Simulation summary

Calculations on a C dangling bond (backed by three C, a C on a Si site of the top layer) with added H near the interface of SiO2 on the polar faces of 4H-SiC (model 4) (1.1 Å deep in 4H-SiC, interface 1, Si-face (0001) 4H-SiC/SiO₂) with HSE06 (remark: one site in one model; shallow levels aren't counted; a lower structure may be missing) yield a stable charge state q for all Fermi levels in the 4H-SiC gap of 0.00 e.
With HSE06, we obtain for a Si dangling bond (backed by three C) with added F near the interface of Al2O3 on 4H-SiC(0001) (0.9 Å into the 4H-SiC from interface 1, the Si face, (0001), of 4H-SiC against Al2O3) (remark: one site in one model; shallow levels aren't counted; a lower structure may be missing) a stable charge state q for all Fermi levels in the 4H-SiC gap of 0.00 e.